Computed values

## rutile-type PdF2 (space group P42/mnm)
DFT (PBEsol) results
crystal density: 5.983 g cm⁻³
mean nearest-neighbour (NN) spacing: 2.082 Å
lattice constant a: 4.814 Å
c-axis length: 3.458 Å
mean distance between the palladium site and the 6 closest atoms: 2.145 Å
experiment: density = 5.76 g/cm³ (tetragonal, 298 K), a = 4.956, c = 3.389 Å (rutile, X-ray powder diffraction)

## Pb₃Ti₃WO₁₂ (space group R3, No. 146)
DFT (PBEsol) results
crystal density: 5.681 g cm⁻³
mean nearest-neighbour (NN) spacing: 1.895 Å
lattice constant a: 11.54 Å
c-axis length: 8.673 Å
mean distance between the titanium site and the 4 closest atoms: 1.822 Å

## BiSbSe3 (space group C2/m)
PBE+D3(BJ) results
crystal density: 6.916 g cm⁻³
mean nearest-neighbour (NN) spacing: 2.844 Å
lattice constant a: 18.98 Å
unit-cell parameter b: 4.082 Å
c-axis length: 7.088 Å
β (conventional cell): 97.05 deg

## KTlCr₂F₆ (space group Fm3̄m, No. 225), (001) in-plane biaxial strain of +3%
DFT (PBEsol) results
crystal density: 5.186 g cm⁻³
mean nearest-neighbour (NN) spacing: 2.249 Å
minimum distance from K to its nearest neighbors: 2.942 Å
maximum distance from K to its first-shell neighbors: 3.023 Å
ε_⊥ (normal to the (001) plane): -2.355 %

## elemental iron (space group Fm3̄m, No. 225)
DFT (PBEsol) results
remark: doubtful
crystal density: 9.412 g cm⁻³
mean nearest-neighbour (NN) spacing: 2.406 Å
lattice constant a: 3.403 Å
mean distance between the iron site and the 12 closest atoms: 2.406 Å
experiment: a = 3.591 Å (γ, fcc, 295 K); Fe (bc cubic, Im-3m): density = 7.86 g/cm³ (293 K)

## GeTe (space group P63mc)
r2SCAN+rVV10 results
crystal density: 4.961 g cm⁻³
mean nearest-neighbour (NN) spacing: 2.779 Å
lattice constant a: 5.032 Å
c-axis length: 6.113 Å
shortest interatomic distance involving Ge: 2.779 Å
experiment: GeTe (rhombohedral, R3m): density = 6.19 g/cm³

## Na₂NbPO₆ (space group R32, No. 155)
DFT (PBEsol) results
crystal density: 3.133 g cm⁻³
mean nearest-neighbour (NN) spacing: 1.773 Å
lattice constant a: 5.607 Å
c-axis length: 15.53 Å
mean distance between the phosphorus site and the 3 closest atoms: 1.500 Å

## ordered PdGe₀.₅Si₀.₅ (space group C222, No. 21)
DFT (PBEsol) results
crystal density: 8.619 g cm⁻³
mean nearest-neighbour (NN) spacing: 2.493 Å
lattice constant a: 3.060 Å
unit-cell parameter b: 8.222 Å
c-axis length: 4.803 Å
mean distance between the palladium site and the 6 closest atoms: 2.599 Å